Formula, Space group, Method, Elastic Debye temperature [K]
Ga4P2AsSb, No. 25, SevenNet-l3i5 (machine-learned potential), 294.9
YAl4N5, I4/mmm, GGA-PBEsol, 902.7
In4P2AsSb, No. 8, r²SCAN, 254.2
Si5CGe4, No. 44, MACE-MPA-0 (machine-learned potential), 374.9